With hybrid DFT (HSE06), we obtain for a C atom (bonded to 1 O at 1.44 Å and 3 Si at 1.90 to 1.93 Å; 2.5 Å from the defect's centre; 0.1 Å into the 4H-SiC from the interface) at interstitial H (charge +1; 2.1 Å into the 4H-SiC from the interface) in a stack of 4H-SiC(1-100) with an overlayer of SiO2 (remark: one small model of the interface) a ground-state intrinsic atomic orbital charge q_IAO of C of -0.57 e.